Calculated properties

trigonal WNb2C3 in P-3m1, #164, -2% biaxial strain in the (0001) plane
functional: GGA-PBE
DOS near EF (about ±0.2 eV): 0.409 states/eV per atom
ΔE vs. the undeformed cell: 16.35 meV per atom
half-trace of the in-plane stress tensor (compression negative): -11.80 GPa

Tl2ClI in R-3m, on the lattice of K2ClI
functional: HSE06@PBE
calculated smallest direct gap: 2.198 eV

rhombohedral SnSi9 in R3m, #160
functional: GFN1-xTB (tight binding)
K0: 79 GPa

TiGeSi2O8 in Immm
functional: MACE-MPA-0 (machine-learned potential)
Hill shear modulus: 161.0 GPa
Hill Young's modulus EH: 395.5 GPa
Poisson's ratio from the Hill-averaged bulk and shear moduli: 0.228
isotropic aggregate VP: 9.913 km s⁻¹
transverse wave speed cT in a polycrystalline solid: 5.883 km s⁻¹
Debye temperature from elastic constants: 930.4 K

Ru9Rh in P-6m2
functional: PET-OMat-S (machine-learned potential)
lowest optical phonon frequency at Γ (imaginary shown as negative): 51.40 cm-1

Sr5V3Cr2O15 in P-3m1
functional: PBE+U
largest local magnetic moment (spin contribution): 2.820 Bohr magnetons

cubic KSrZrNbO6 in F-43m, #216
functional: GGA-PBEsol
remark: without LO-TO splitting
highest-frequency Γ mode without LO–TO splitting: 871 cm-1

monoclinic Ti2IrPtSi4 in Pm, #6, +1.5% shear strain between [010] and [100]
functional: r²SCAN+D3(BJ)-ATM
DOS near EF (about ±0.2 eV): 0.404 states/eV per atom

orthorhombic Fe2PtNi5 in Pmm2, #25, +3% uniaxial strain along [001]
functional: GGA-PBEsol
maximum distance from Ni to its first-shell neighbors: 2.603 Å
average transverse strain: -1.022 %

hexagonal diamond Si in P63/mmc, -0.5% biaxial strain in the (10-10) plane
functional: GGA-PBEsol
ΔE vs. the undeformed cell: 0.682 meV per atom
half-trace of the in-plane stress tensor (compression negative): -1.081 GPa

monoclinic GeSi2N4 in Pm, #6, -0.8% biaxial strain in the (100) plane
functional: HSE06@PBE
calculated Eg: 5.0 eV

GaAlO3 in R-3c
functional: MACE-MPA-0 (machine-learned potential)
remark: without LO-TO splitting
highest-frequency Γ mode without LO–TO splitting: 671 cm-1